Calculated properties

crystal, system, theory, remark, result
amorphous-phase Ga2O3, "Ga atom (bonded to 5 O; 3.46 Å from the defect) at interstitial H (charge -1; as H on metal; nearest metals Ga at 1.5 Å, Ga at 2.3 Å, Ga at 3.0 Å, Ga at 3.4 Å and Ga at 3.5 Å)", HSE06 on r2SCAN geometries, such values missed their lab check; a learned potential made the glass; usually not the lowest form at this charge; includes a lasting rearrangement of the glass, ⁷¹Ga quadrupole coupling constant (C_Q) 13.1 MHz
amorphous InGaZnO4 (cooled at 3 K/ps), "Ga atom (bonded to 4 O; 2.57 Å from the defect) at interstitial H (charge +1; as a hydroxyl; nearest metals Zn at 2.4 Å, Zn at 2.4 Å, In at 2.5 Å, Ga at 2.6 Å and Ga at 2.9 Å)", DFT (r2SCAN), such values missed their lab check; a learned potential made the glass; includes a lasting rearrangement of the glass, ⁷¹Ga quadrupole coupling constant (C_Q) -13.9 MHz; quadrupolar asymmetry 0.73
amorphous oxide of In and Ga in the atomic ratio 1:1, "Ga atom (bonded to 4 O at 1.82 to 1.95 Å), pristine, quenched model 1", HSE06 on r2SCAN geometries, such values missed their lab check; a learned potential made the glass, ⁷¹Ga quadrupole coupling constant (C_Q) -26.1 MHz
amorphous oxide of Ga and Zn in the atomic ratio 5:1, "Ga atom (bonded to 4 O at 1.78 to 1.93 Å), pristine, quenched model 1", LAK on r2SCAN geometries, such values missed their lab check; a learned potential made the glass, ⁷¹Ga quadrupole coupling constant (C_Q) 25.9 MHz
amorphous In-Ga oxide (In:Ga = 1:2), "Ga atom (bonded to 6 O; 3.72 Å from the defect) at an O vacancy (charge 0; the missing O was bonded to 2 In and 1 Ga; nearest metals Ga at 1.6 Å, In at 1.9 Å, In at 2.4 Å, Ga at 3.0 Å and Ga at 3.4 Å)", HSE06 on r2SCAN geometries, such values missed their lab check; a learned potential made the glass, ⁷¹Ga quadrupole coupling constant (C_Q) -23.3 MHz
"amorphous multicomponent oxide with In, Ga and Zn cations in a mole ratio of 1:1:2", "Ga atom (bonded to 4 O at 1.85 to 1.89 Å), pristine, quenched model 4", LAK on r2SCAN geometries, such values missed their lab check; a learned potential made the glass, ⁷¹Ga quadrupole coupling constant (C_Q) 7.5 MHz
"amorphous multicomponent oxide with In, Ga and Zn cations in a mole ratio of 2:2:1", "Ga atom (bonded to 4 O at 1.82 to 1.86 Å), pristine, quenched model 1", DFT (r2SCAN), such values missed their lab check; a learned potential made the glass, ⁷¹Ga quadrupole coupling constant (C_Q) -14.2 MHz; quadrupolar asymmetry 0.73
"amorphous multicomponent oxide with In, Ga and Zn cations in a mole ratio of 1:1:4", "Ga atom (bonded to 4 O at 1.81 to 1.84 Å), pristine, quenched model 2", HSE06 on r2SCAN geometries, such values missed their lab check; a learned potential made the glass, ⁷¹Ga quadrupole coupling constant (C_Q) -11.9 MHz
"amorphous multicomponent oxide with In, Ga and Zn cations in a mole ratio of 2:1:3", "Ga atom (neighbours O at 1.82, 1.85 and 1.87 Å; H at 1.59 Å; nearest metal Zn at 3.03 Å; 1.59 Å from the defect) at an O vacancy holding one H (charge -1; as H on metal; the missing O was bonded to 1 In, 1 Ga and 2 Zn; nearest metals In at 1.9 Å, Ga at 1.9 Å, Zn at 2.4 Å, Zn at 2.4 Å and Zn at 3.4 Å)", DFT (r2SCAN), "such values missed their lab check; a learned potential made the glass; it may ionize in a larger cell; metals trap two of the electrons, and in HSE06 such forms are almost never as stable as charge +1", ⁷¹Ga quadrupole coupling constant (C_Q) 13.5 MHz; quadrupolar asymmetry 0.66
"amorphous multicomponent oxide with In, Ga and Zn cations in a mole ratio of 4:2:3", "Ga atom (bonded to 4 O at 1.82 to 1.90 Å) (the lower in coupling of 2 such), pristine, quenched model 5", DFT (r2SCAN), "such values missed their lab check; a learned potential made the glass; the sign means little, as η is near 1", ⁷¹Ga quadrupole coupling constant (C_Q) -15.8 MHz; quadrupolar asymmetry 0.94
"amorphous multicomponent oxide with In, Ga and Zn cations in a mole ratio of 1:2:1", "Ga atom (bonded to 4 O; to 5 O without the defect; 3.34 Å from the defect) at interstitial H (charge +1; as a hydroxyl; nearest metals In at 2.7 Å, Ga at 2.9 Å, In at 2.9 Å, Ga at 3.2 Å and Ga at 3.3 Å)", HSE06 on r2SCAN geometries, "such values missed their lab check; a learned potential made the glass; includes a lasting rearrangement of the glass; the sign means little, as η is near 1", ⁷¹Ga quadrupole coupling constant (C_Q) 18.2 MHz
"amorphous multicomponent oxide with In, Ga and Zn cations in a mole ratio of 1:4:1", "Ga atom (bonded to 5 O at 1.91 to 2.12 Å), pristine, quenched model 2", r2SCAN with semicore states, such values missed their lab check; a learned potential made the glass, ⁷¹Ga quadrupole coupling constant (C_Q) 8.7 MHz